DFT results

| compound | case | method | remark | result |
|---|---|---|---|---|
| hydroxylated (1̄11) face of monoclinic-phase HfO₂ bearing 2.3 terminal and 2.3 bridging OH groups per square nanometer | C atom (in C13H17HfO; bonded to 3 H and O) of the adsorbed product of the step O-H* + Hf(MeCp)2Me(OMe) → O-Hf(MeCp)2(OMe)* + CH4, coverage 0.76 per nm² | r2SCAN+rVV10 | the product may have lower forms | carbon–hydrogen bond length 1.09 Å; carbon–oxygen bond length 1.44 Å; height z (z = 0 at the top heavy atom of the adsorbate-free surface) 1.3 Å |
| (101) surface of α-cristobalite SiO₂ with a single-silanol density of 4.9 nm⁻² | C atom (in C7H11HfO2; bonded to H, 2 C and Hf; one of 4 alike) of the adsorbed product of the step O-Hf(MeCp)2(OMe)* + H2O → O-Hf(MeCp)(OH)(OMe)* + MeCpH (earlier: Hf(MeCp)2Me(OMe) binds at O-H and loses Me as CH4), coverage 0.61 per nm² | r2SCAN+rVV10 | the product may have lower forms | carbon–hydrogen bond length 1.08 Å; bond distance R(C–C) 1.42 Å; carbon–hafnium bond length 2.50 Å; height z (z = 0 at the top heavy atom of the adsorbate-free surface) 3.5 Å |
| clean Mo(110) | C atom (bonded to 3 H and Si; one of 3 alike) of intact adsorbed SiMe3(OMe), coverage 0.89 per nm² | r2SCAN+rVV10 | - | carbon–hydrogen bond length 1.09 Å; carbon–silicon bond length 1.86 Å; height z (z = 0 at the top heavy atom of the adsorbate-free surface) 5.0 Å |
| bare amorphous InGaZnO4 | C atom (bonded to 3 H and Pt; one of 3 alike) of intact adsorbed Pt(MeCp)Me3, coverage 0.86 per nm² | r2SCAN+rVV10 | one small patch, and a learned potential made the glass | carbon–hydrogen bond length 1.09 Å; carbon–platinum bond length 2.05 Å; height z (z = 0 at the top heavy atom of the adsorbate-free surface) 3.7 Å |